DFT results

ZrTiGe2O8 [Immm] was studied in r2SCAN+D3(BJ)-ATM (remark: doubtful: the cell and its end members may not have kept one structure), where its ΔH_mix relative to TiGeO4 (Cmmm) and ZrGeO4 (Cmmm) equals 7.485 meV per atom.